Simulation summary

| Formula | Space group | System | Method | Remark | Result |
|---|---|---|---|---|---|
| GeTiO₃ | Pm3̄m | - | PBEsol | - | density 4.935 g/cm³; mean distance to the nearest neighbour 2.080 Å; lattice constant a 3.842 Å; mean distance from the Ge site to its 12 nearest neighbours 2.716 Å |
| KLaSn₂O₆ (potassium lanthanum tin oxide) | P4/mmm | - | PBEsol+U | doubtful | hole mass (harmonic mean over directions) 1.996 m_e |
| La2ScTa | Pmm2 | on the lattice of La2ScV | LDA | doubtful | density of states within about 0.2 eV of the Fermi level 1.448 states/eV per atom |
| CsAu4Se3 | P4/mmm | - | RPBE | - | density of states at the Fermi level 0.361 states/eV per atom |